orthorhombic SnGeTe₂ in Fdd2, neutral Sn antisite on the Ge site (Sn_Ge), 32-atom cell, from the pure elements / WC (remark: doubtful: it includes the strain energy of another functional's geometry) / defect formation energy: -0.45 eV
rhombohedral TlAsTe₂ in R3m, neutral As antisite on the Te site (As_Te) (site 1 of 2), 28-atom cell, from the pure elements / TM (remark: doubtful: it includes the strain energy of another functional's geometry) / defect formation energy: 0.84 eV
Mg3Y3CuZnGa in P3, neutral Y vacancy, 27-atom cell, from the pure elements / r2SCAN / defect formation energy: 3.25 eV
Ca2Pd4InSb3 in P-4m2, neutral Ca-on-Pd antisite (site 2 of 3), 30-atom cell, from the pure elements / PBEsol / defect formation energy: 0.42 eV